DFT results

Y3CuAl5, (10-10) film, about 12 Å thick (on the ordered crystal's own axes)
functional: rVV10
workfunction: 3.5 eV

CrMo3C2N2(11-20) slab (P3m1), 5.6-Å-thick slab
functional: PBEsol+DMFT
largest screened d-shell local moment in the paramagnetic phase: 1.717 μ_B
maximum instantaneous local moment of a d shell: 2.495 μ_B

HfTi2GeO8 (Cmmm)
functional: PBEsol0
median of the optical transition energies: 9.204 eV

Nb2WMo4 (R3m), Mn incorporated on the Mo sublattice (next to 4 Mo and 4 Nb), site fraction 1/16
functional: r²SCAN+rVV10
remark: doubtful: it includes the strain energy of another functional's geometry
substitution energy E_sub: 0.8 eV

La8SiBi5 (I-4), neutral Bi vacancy (site 1 of 2), 28 atoms/cell
functional: optPBE-vdW
N(E) within ~0.4 eV of E_F: 1.057 states/eV per atom

CrRu5Si4 (P4/mmm)
functional: DFT-r2SCAN
remark: not the ground state
lattice constant a: 2.914 Å
lattice constant c: 14.80 Å
volumetric mass density: 8.848 g/cm³
mean nearest-neighbour (NN) spacing: 2.506 Å
shortest nearest-neighbor distance: 2.467 Å

Ir3Zn(100) slab (I4/mmm), 7.6-Å-thick slab
functional: r²SCAN+D3(BJ)
workfunction: 5.3 eV

Nb3S4 (P63/m), Ir incorporated on the Nb sublattice, site fraction 1/12
functional: DFT-PBEsol
substitution energy E_sub: 3.2 eV